Si2CGe in P63mc, (11-20) surface, 6.9 Å film | optB88-vdW | ionization energy: 4.49 eV
GaGeTe, neutral Te vacancy in a sheet, 24-atom cell | DFT (PBEsol) (remark: doubtful) | ionization energy: 4.74 eV